First-principles data

GLLB-SC gives NbNO (I4$_1$md) (external pressure of 8 GPa) an electron effective mass of 0.48 m_e.
WC predicts that wurtzite silicon carbide (-0.5% strain applied along the [0001] axis) has an electron effective mass of 0.35 m_e. Experimentally, unstrained SiC (α, P63mc) has an electron mass of 0.6 m_e (averaged effective mass).
revPBE predicts that SnZr$_2$Sr$_3$O$_9$ (P4/mmm) (external pressure of 4 GPa) has an electron effective mass of 0.43 m_e.
PBEsol predicts that SnPbCs$_2$Cl$_6$ (P4/m) (-1% strain applied along the [110] axis) has an electron effective mass of 0.23 m_e.
PBE+D3(BJ) gives MoW$_3$S$_8$ (Imm2) (-1% (010) biaxial strain) (remark: doubtful) an electron effective mass of 0.51 m_e.
r²SCAN gives GeSi$_3$O$_8$ (P-4m2) an electron effective mass of 0.59 m_e.
r²SCAN gives delafossite CuAlO2 (R-3m) (+1.6% biaxial strain in the (0001) plane, other dimensions held) an electron effective mass of 0.70 m_e.
PBE predicts that titanium dioxide (P2$_1$/c) (using the HfO$_2$ cell parameters) has an electron effective mass of 1.21 m_e. Experimentally, unstrained TiO2 (anatase, I41/amd) has an electron mass of 1 m_e (smallest effective mass, slightly oxygen-deficient).